Simulation summary

formula	space group	case	theory	near-Fermi-level density of states (DOS, window half-width ≈ 0.2 eV) [states/eV per atom]
tetragonal Tl2AsBi	I-42d, No. 122	(110)-plane biaxial strain: +2.4%, cell clamped out of plane	SG4	0.206
orthorhombic AuCaBa2	Pmmn, No. 59	(100) in-plane biaxial strain of -1.6%	DFT (LDA)	1.140
ZrGe2	P6222	-	r2SCAN+SOC	0.389
Ti2Ta2Nb2C3	C2/m	-	r2SCAN-L	0.529